First-principles data

We ran r²SCAN on HSE06 geometries on interstitial F next to interstitial H in monoclinic HfO2 in P21/c (charge -1, spin 1/2, about C1 symmetry, nucleus: Hf with 7 O at 2.04 to 2.25 Å, 3.52 Å from the atom with the most spin) (remark: hardly checked against measurements for such a metal; this charge is never the stable one; the orbital term is left out, and may be large; the isotropic part lacks core polarization) and found that its A$_{iso}$(¹⁷⁷Hf) is 9.17 MHz and its ¹⁷⁷Hf dipolar HFC A$_{dip}$ (A∥ = A$_{iso}$ + 2A_dip) is -0.39 MHz.